Compound  Symmetry  Case  Theory  Result
K3NaIn2Al2  P-4m2  -  PET-MAD-S 1.6 (machine-learned potential)  formation energy 0.02 eV/atom
Mo2SSe3  P3m1  P substituting for S (site 2 of 2), 1 in 6  PBE+D3(BJ)  substitution energy 1.65 eV